Formula & Space group & Theory & Result \\
\hline
Ba2Ge2Bi & P4/mbm & r2SCAN+rVV10 & DOS at E$_F$ 0.33 per eV per atom \\
Tl$_2$NiPtO$_6$ & C2/m & r2SCAN+U & formation energy -0.90 eV per atom \\
TaMoSi & P-62m & r2SCAN & ⟨V$_{Bader}$⟩(Ta) 14.3 Å3; ⟨V$_{Bader}$⟩(Mo) 16.0 Å3; ⟨V$_{Bader}$⟩(Si) 15.4 Å3 \\
C14H14N2Na2O5 & Pc & r2SCAN+rVV10 shifted to the HSE06 gap & refractive index n (λ → ∞) 1.79; high-frequency dielectric constant 3.19; index of refraction n for 589 nm light 1.84; Δn(λ → ∞) 0.276; birefringence value (Δn) at λ = 589 nm 0.313; Abbe coefficient 18 \\